Computed values

| formula | case | functional | remark | result |
|---|---|---|---|---|
| Cl/Si0.5Ge0.5(100)-(2×1) with two Cl per dimer, one on each atom | F atom (bonded to Si of the surface; F-surface Si 1.63 Å) of reacted F2 (split into 2 × F (on Si)), adsorbate coverage of 0.82 per nm² | r2SCAN on r2SCAN+rVV10 geometries | one random arrangement of the alloy; other products may be lower | Bader charge of F (ground state) -0.89 e; Bader charge of F (with the core hole, counting its charge) -0.12 e; adsorbate's gain of Bader electrons with the core hole (which overstates the charge transfer) 0.21 |
| Si(100)-(2×1), with one NH2 and one H on each dimer, and every NH2 on the same side of the row | F atom (bonded to Si; 0.1 Å above the adsorbate-free surface's top heavy atom; one of 3 alike) of intact adsorbed SiF4, coverage 0.85 per nm² | r2SCAN on r2SCAN+rVV10 geometries | - | Bader charge of F (ground state) -0.85 e; Bader charge of F (with the core hole, counting its charge) -0.03 e; adsorbate's gain of Bader electrons with the core hole (which overstates the charge transfer) 0.12; range of the initial-state F 1s shifts over the like atoms (highest less lowest) 0.30 eV |